Simulation summary

Calculations on a Sn_La center in hexagonal lanthana in P-3m1 (μ_tot(q = +1) = 0 μB, μ_tot(q = 0) = 1 μB, q = 0 in a metastable atomic configuration) with HISS (remark: one charge is never the lowest (negative U); such values missed their lab check) yield an E_abs for electron photoemission to the conduction band from q = 0 (vertical) of 4.19 eV. Calculations on the (H_i + O_i) complex in baddeleyite-type hafnia (μ_tot(q = +2) = 1 μB, μ_tot(q = +1) = 0 μB, q = +1 in a metastable atomic configuration) with DD-r²SCAN (remark: the pair isn't bound at some charges; one charge is only metastable; the host also self-traps holes; such values missed their lab check) yield a vertical absorption energy for exciting a valence band electron to the defect at charge +2 of 2.99 eV. Calculations on the (Ta_Hf + H_i) complex in ordered Hf0.5Zr0.5O2 in Pc (μ_tot(q = +1) = 1 μB, μ_tot(q = 0) = 0 μB, q = +1 in a metastable atomic configuration) with DD-r²SCAN (remark: one charge is never the lowest (negative U); a lower electronic state was found; such values missed their lab check) yield an E_abs for electron photoemission to the conduction band from q = 0 (vertical) of 5.40 eV. Calculations on Fe on Mg's site in MgO in Fm-3m (net spin 4 μB at charge 0 and 3 μB at charge -1) with HSE06 (remark: such energies were too low in their lab check) yield an E_abs for electron photoemission to the conduction band from q = -1 (vertical) of 1.78 eV and an E_em for hole capture at q = -1 (vertical, if radiative) of 4.76 eV. Calculations on a Sr_Ga center in beta-gallium(III) oxide in C2/m (Ga site with O coordination number 6 and average bond distance 2.00 Å, supercell moment 2 μB for charge +1, 1 μB for charge 0, metastable atomic arrangement for charge 0) with HISS (remark: the same atoms are lower as another defect; the host also self-traps holes; such values missed their lab check) yield a vertical absorption energy for exciting a valence band electron to the defect at charge +1 of 2.66 eV. Calculations on the (Li_Ga + Zn_Ga) complex in wurtzite gallium nitride in P63mc (μ_tot(q = 0) = 1 μB, μ_tot(q = -1) = 2 μB, q = -1 in a metastable atomic configuration) with DD-r²SCAN (remark: such values missed their lab check) yield an E_abs for electron photoemission to the conduction band from q = -1 (vertical) of 1.69 eV and an E_em for hole capture at q = -1 (vertical, if radiative) of 2.00 eV. Calculations on the (Ge_Si + S_C) complex in 4H-silicon carbide (at h-C and h-Si lattice sites, total magnetization 1 μB for q = +1 and 0 μB for q = 0) with HISS (remark: the pair isn't bound at some charges; such values missed their lab check) yield an E_abs for electron photoemission to the conduction band from q = 0 (vertical) of 1.18 eV, an E_em for hole capture at q = 0 (vertical, if radiative) of 2.50 eV and a vertical absorption energy for exciting a valence band electron to the defect at charge +1 of 3.64 eV. With HISS, we obtain for Be on Ga's site next to a vacancy of As in zinc-blende GaAs in F-43m (net spin 0 μB at charge 0 and 1 μB at charge -1, in a metastable form at charge 0) (remark: one charge is never the lowest (negative U); such values missed their lab check) an E_abs for electron photoemission to the conduction band from q = -1 (vertical) of 0.80 eV and an E_em for hole capture at q = -1 (vertical, if radiative) of 0.91 eV. Calculations on a Zn_Y center in bixbyite yttria (Y site, CN = 6 (O), d_avg = 2.28 Å, M = 1 μB (q = -2), 0 μB (q = -3)) with HISS (remark: it has rearranged away from the named sites; one charge is never the lowest (negative U); such values missed their lab check) yield an E_abs for electron photoemission to the conduction band from q = -3 (vertical) of 2.08 eV. Calculations on the (S_O + Zr_Si) complex in alpha-quartz silica in P3221 (overall spin moment 1 μB when the defect charge is -1, 0 μB when it is -2) with HISS (remark: it has rearranged away from the named sites; a lower electronic state was found; such values missed their lab check) yield an E_abs for electron photoemission to the conduction band from q = -2 (vertical) of 3.42 eV and an E_em for hole capture at q = -2 (vertical, if radiative) of 5.55 eV. With DD-r²SCAN, we obtain for a Pd_Zr center in monoclinic zirconium dioxide (overall spin moment 1 μB when the defect charge is -3, 0 μB when it is -4) (remark: it has rearranged away from the named sites; a lower electronic state was found; such values missed their lab check) an E_abs for electron photoemission to the conduction band from q = -4 (vertical) of 2.85 eV. With r2SCAN, we obtain for a Pt_Ga center in zinc-blende gallium phosphide (overall spin moment 1 μB when the defect charge is -2, 0 μB when it is -3) (remark: such energies were too low in their lab check) an E_abs for electron photoemission to the conduction band from q = -3 (vertical) of 0.25 eV and an E_em for hole capture at q = -3 (vertical, if radiative) of 1.59 eV.